Computed values

| Compound | Symmetry | Theory | Result |
|---|---|---|---|
| Ag8In2Ga | C2/m | DFT (r2SCAN) | ρ × λ (worst axis) 11.9 ×10⁻¹⁶ Ω m² |
| orthorhombic Ba2MnSbSe5 | Cmc2_1, no. 36 | r²SCAN+rVV10 | ρ × λ (worst axis) 424 ×10⁻¹⁶ Ω m²; degree of transport spin polarisation 97 % |